First-principles data

HSE06 run on ZnMg3Se2S2 in Cmm2, 1:1 superlattice finished: optical absorption threshold at 10 per micron = 4.630 eV, spectral reflectance at 589 nm = 13.38 %, n at 589 nm = 2.154, imaginary refractive index (589 nm) = 0.000, n at 193 nm = 2.890, imaginary refractive index (193 nm) = 1.281
TASK run on Cd2OTe in I-42d finished: optical absorption threshold at 10 per micron = 2.584 eV, spectral reflectance at 589 nm = 20.56 %, n at 589 nm = 2.617, imaginary refractive index (589 nm) = 0.308, n at 193 nm = 2.157, imaginary refractive index (193 nm) = 1.304
HSE06 run on Ba2CPNIBr in Pm, 2:2 superlattice finished: optical absorption threshold at 10 per micron = 3.758 eV, spectral reflectance at 589 nm = 12.16 %, n at 589 nm = 2.071, imaginary refractive index (589 nm) = 0.000, n at 193 nm = 2.117, imaginary refractive index (193 nm) = 0.804
MVS run on ordered Sn0.5Ge0.5Se2 in I-4, 3:3 superlattice finished: optical absorption threshold at 10 per micron = 2.919 eV, spectral reflectance at 589 nm = 20.84 %, n at 589 nm = 2.680, imaginary refractive index (589 nm) = 0.000, n at 193 nm = 1.928, imaginary refractive index (193 nm) = 1.592
HSE06 run on ordered Sn0.5Si0.5O2 in Cmmm finished: optical absorption threshold at 10 per micron = 6.298 eV, spectral reflectance at 589 nm = 8.454 %, n at 589 nm = 1.820, imaginary refractive index (589 nm) = 0.000, n at 193 nm = 2.068, imaginary refractive index (193 nm) = 0.169
r2SCAN run on CdLaCsS3 in Cmcm finished: optical absorption threshold at 10 per micron = 3.693 eV, spectral reflectance at 589 nm = 15.82 %, n at 589 nm = 2.321, imaginary refractive index (589 nm) = 0.000, n at 193 nm = 2.089, imaginary refractive index (193 nm) = 1.352
TPSSh run on lanthanum(III) selenide (La2Se3) in P21/m finished: optical absorption threshold at 10 per micron = 2.719 eV, spectral reflectance at 589 nm = 27.83 %, n at 589 nm = 3.227, imaginary refractive index (589 nm) = 0.136, n at 193 nm = 2.049, imaginary refractive index (193 nm) = 2.213
PBEsol+D3 run on LiNbO3-type zinc metagermanate finished: optical absorption threshold at 10 per micron = 3.659 eV, spectral reflectance at 589 nm = 15.54 %, n at 589 nm = 2.301, imaginary refractive index (589 nm) = 0.018, n at 193 nm = 2.277, imaginary refractive index (193 nm) = 0.715